| Crystal | Symmetry | Method | Remark | Result |
|---|---|---|---|---|
| In₄P₃As | No. 156 | PET-OMat-S (machine-learned potential) | without LO-TO splitting | ω_max(Γ) 311 cm-1 |
| Ga₄Al₃Sb₄As₃ | No. 160 | HISS+SOC | - | calculated minimum vertical band gap 0.382 eV |